First-principles data

HSE06 run on orthorhombic Si₂CN₄ (Aea2), lithium dopant on a silicon site (remark: this charge state isn't settled) finished: distance from the Li atom to its nearest neighbour, N (charge +3) = 1.85 Å, displacement of the Li atom from the lattice site (charge +3) = 2.79 Å, distance from the Li atom to its nearest neighbour, N (charge -1) = 1.84 Å, displacement of the Li atom from the lattice site (charge -1) = 0.22 Å, distance from the Li atom to its nearest neighbour, N (charge -3) = 1.96 Å, displacement of the Li atom from the lattice site (charge -3) = 0.23 Å